Q: What does r²SCAN+rVV10 give for the rearranged, fluorinated (1̄11) surface of monoclinic HfO₂ with fluorine on it, after exchange of 2.3 oxygen atoms per square nanometer for 2 F each (1.31 nm² cell) (remark: a rebuilt layer, which a real surface needn't reach)?
A: The q_F from Bader charge analysis, averaged over added F with 2 Hf in the first coordination shell is -0.74 e and the average F–Hf distance for added F with 2 bonded Hf neighbours is 2.110 Å.